Calculated properties

We ran HSE06 on Y$_{7}$O$_{6}$F$_{9}$ (Pc) and found that its calculated E$_{gap}$ is 6.54 eV. We ran r2SCAN on Zn2Si5O12 (P212121) and found that its ε$_{inf}$ is 2.47, its frequency of the lowest-lying optic mode at the zone centre is 30 cm-1 and its highest zone-centre phonon wavenumber with the longitudinal-optical (LO) correction is 1231 cm-1. We ran Boltzmann equation in r2SCAN+U+rVV10 on AlMoF6 (R32) and found that its wave-like tunneling fraction of the lattice thermal conductivity at room temperature from the Boltzmann transport equation with r2SCAN+U is 6.92 % and its mean relative phonon linewidth at room temperature (BTE, r2SCAN+U) is 1.71 %. When MgZrH$_{4}$ (R$\bar{3}$m) is calculated with r2SCAN, the r2SCAN resistivity of a square wire of width 8 nm at room temperature, including any spin-orbit correction is 26.3 uOhm cm, the Drude relaxation time at room temperature (r2SCAN, with any spin-orbit correction) is 12.2 fs, the ρ$_{ph}$(77 K) from Ziman's formula (r2SCAN, with any SOC correction) is 2.13 uOhm cm, the ω$_{p}$ (r2SCAN + SOC correction, if any) is 4.50 eV, the temperature coefficient of the phonon-limited resistivity at room temperature (r2SCAN, with any spin-orbit correction) is 0.440 % per K and the resistivity anisotropy ρ$_{max}$/ρ$_{min}$ is 10.45. When chalcopyrite BeSiAs$_{2}$ (I$\bar{4}$2d) is calculated with r2SCAN, the formation energy per atom is -0.30 eV/atom. When ordered Ga$_{0.25}$Al$_{0.75}$N (P3m1) is calculated with HSE06, the mean atomic volume is 10.6 Å^3/atom. We ran Boltzmann equation in PET-MAD, on a structure that the potential relaxed and DFT didn't on Cs3InSb2 (Immm) (temperature: 300) and found that its off-diagonal share of the lattice thermal conductivity at room temperature in an MLIP-based BTE calculation is 25.00 %, its four-phonon scattering fraction for heat-carrying phonons at room temperature (BTE, MLIP) is 12.0 %, its Λ at κ$_{cum}$/κ$_{L}$ = 0.5 (MLP-based phonon BTE, 300 K) is 9.5 nm, its 300 K lattice thermal conductivity (LTC) along a from the Peierls–Boltzmann equation using a machine-learned potential is 0.25 W m⁻¹ K⁻¹, its MLIP-based phonon thermal conductivity in the b direction at room temperature from Boltzmann transport theory is 0.23 W m⁻¹ K⁻¹ and its c-axis lattice thermal conductivity at room temperature from the Boltzmann transport equation with a machine-learned potential is 0.30 W m⁻¹ K⁻¹. We ran r2SCAN+rVV10 on Mg$_{2}$CuAgSb$_{2}$ (I$\bar{4}$c2) and found that its G is 31 GPa and its elastic modulus (E) is 80 GPa. When WRe$_{6}$Ir (P$\bar{6}$m2) is calculated with r2SCAN, the G is 182 GPa and the elastic modulus (E) is 470 GPa. When Zn$_{3}$Al (Pm$\bar{3}$m) is calculated with r2SCAN, the formation energy per atom is 0.04 eV/atom. We ran r2SCAN+rVV10 on the (110) surface of KGaSe2 (I-4m2) and found that its surface energy is 0.40 J/m2. We ran HSE06 on ordered CdSe$_{0.5}$S$_{0.5}$ (P$\bar{4}$m2) (temperature: 300) and found that its lattice thermal cond. κ$_{latt}$ ∥ c (T = 300 K, HSE06, Boltzmann eq.) is 11.56 W m⁻¹ K⁻¹. When AlVO$_{4}$ (P$\bar{1}$) is calculated with r2SCAN, the incompressibility is 122 GPa. When SrThN2 (R-3m) is calculated with r2SCANh, the mean atomic volume is 18.2 Å^3/atom. When TlAgGeTe$_{3}$ (Cc) is calculated with HSE06, the calculated smallest valence-to-conduction band separation at the same k-point is 1.13 eV and the bandgap calculated with spin–orbit coupling (SOC) is 0.85 eV. We ran r2SCAN on ZnGaGeN$_{3}$ (C222$_{1}$) (temperature: 300, carriers: electrons, doping: 19) and found that its AMSET n-type PF_best/PF_worst at room temperature and the optimal doping for the best axis is 1.1, its maximum figure of merit zT under electron doping at room temperature using an assumed lattice thermal conductivity is 0.18, its CBM deformation potential E$_{def}$ is 6.7 eV, its high-frequency dielectric constant used as input to AMSET is 5.6, its ε$_{s}$ (AMSET input) is 10.1 and its effective polar optical phonon energy ħω_po is 84 meV.